First-principles data

Crystal & Symmetry & System & Theory & Remark & Result \\
\hline
SrPbSe2 & P4/mmm & (110) surface, 9.2 Å film & HISS+SOC & - & calculated smallest direct gap 0.667 eV \\
Ta$_8$Nb$_2$MoW & I4/mmm & - & r²SCAN-L & - & density of states within about 0.4 eV of the Fermi level 1.168 states/eV per atom \\
AlB2-type ZrB$_2$ & - & iridium substituting for zirconium ($\mathrm{Ir_{Zr}}$), sublattice concentration 1/8 & r²SCAN+rVV10 & - & substitution energy 5.24 eV \\
MoO$_2$ & - & slab model of the (111) surface, ~8 Å thick, outermost O replaced by S & r2SCAN & doubtful: the cell isn't fully relaxed & calculated band gap 0.35 eV \\
Mn$_3$Ga$_2$Al$_2$ & C2/m & (100) slab, 12.1-Å-thick slab & HSE06 & - & calculated band gap 0.00 eV \\
Ta$_4$C$_2$Se$_3$S & Pm & - & rVV10 & - & formation energy -0.80 eV/atom \\
KRhO$_2$ & R$\bar{3}$m & nitrogen substituting for oxygen ($\mathrm{N_{O}}$), with 12.5% nitrogen & LAK & - & net spin moment of the cell 1 μB; largest spin moment on one atom 0.323 μB \\
HfZr$_7$Au$_8$In$_4$ & Amm2 & - & r2SCAN & - & volume 20.3 Å³/atom \\